Sr3STe2 [I4/mmm] was studied in DD-r2SCANH, where its calculated band gap equals 3.1 eV.

Within HSE06, MgAgSbO4 [I-4] is found to have a calculated band gap of 2.7 eV.

Within r²SCAN, CuAuBa2 [Fm-3m] (keeping the Ca2AuCu lattice) is found to have a calculated band gap of 0.0 eV.

Within N12-SX, K2HfH6 [P-62m] (+0.5% biaxial strain in the (0001) plane) is found to have a calculated band gap of 5.0 eV.